DFT results

compound; symmetry; case; method; remark; result
isolated In adatom on Mo(211); -; -; transition-state theory on RPBE with r2SCAN+rVV10's prefactor; the same calculation in r2SCAN+rVV10 missed its lab check on barriers; "rate per path of hopping in the second easiest direction (25 °C) 2e-05 s⁻¹; rate per path of hopping in the second easiest direction (100 °C) 0.062 s⁻¹; rate per path of hopping in the second easiest direction (250 °C) 600 s⁻¹; rate per path of hopping in the second easiest direction (400 °C) 96000 s⁻¹"
4H-SiC; P6_3mc; Al–B defect pair (Al(Si)–B(C)), 4H polytype, charge +4, C3v symmetry, atom: the defect's B, with 4 C, 1 Al and 3 Si as neighbours; r²SCAN; -; "single-atom (Einstein) wavenumber (stiffest axis, with all other atoms held) 746 cm-1; single-atom (Einstein) wavenumber (middle axis, with all other atoms held) 537 cm-1; single-atom (Einstein) wavenumber (softest axis, with all other atoms held) 524 cm-1"